Formula & System & Method & Remark & Transition level above valence band of amorphous In3GaZn2O8 (+1/0) [eV] \\
\hline
Al_In defect near the interface between amorphous Al2O3 and the amorphous In3GaZn2O8 beneath it & interface 1, depth 0.1 Å into a-Al2O3, 5 oxygen neighbors & TASK & one site in one model; one charge is only metastable; the glass itself may hold the carrier; the same calculation in HSE06 missed its lab check & -0.26 \\